We ran PBEsol ΔSCF on r²SCAN+rVV10 geometries on a surface O atom (bonded to H and Si; donating an H bond to O; 1.2 Å below the adsorbate-free surface's top heavy atom) beside reacted H2O (split into OH (on Si) and H (on O)) on dried a-SiO2 slab with a free OH coverage of 1.4 nm⁻² and strained Si exposed at the surface (coverage 0.69 per nm²) (remark: its lab check passed, but had no case like this; one small patch, and a learned potential made the glass; the surface is metastable, as it has a lower form; other products may be lower) and found that its O 1s binding energy (referenced to the vacuum level of the adsorbate-free surface, calibrated to one measured line) is 537.92 eV and its O 1s CLS relative to the substrate component is -0.26 eV.